crystal, case, functional, isotropic ¹⁴N hyperfine coupling a [MHz], axial ¹⁴N hyperfine coupling b (A∥ = a + 2b) [MHz], quadrupole coupling eQVzz/h of ¹⁴N [MHz], net spin on the atom (in its Voronoi cell) [electrons]
AlN, "Ti-on-Al substitution (Ti_Al), charge -1, spin 1, about C3v symmetry, nucleus: N with 4 Al at 1.89 Å, 4.26 Å from the atom with the most spin, mean of 6 alike", DD-PBE0 on HSE06 geometries, 0.42, 0.07, -0.18, 0.002